We ran OFR2 on P substituting for Al (site 1 of 3) in Al4CO4 [Cmc21] (6.25% P) and found that its calculated gap between filled and empty levels is 1.603 eV.